{"formula": "a rearranged form of amorphous HfO2 with F, after adsorbing 0.8 HF per nm²", "case": "1.20 nm² cell", "xc": "r²SCAN+rVV10", "remark": "from a provisional projection; one patch of a glass that a learned potential made", "mean ICOHP per F-Hf bond, added F with 2 Hf neighbors [eV]": -4.07, "mean F-Hf bond order (ICOBI) for added F bonded to 2 Hf": 0.41}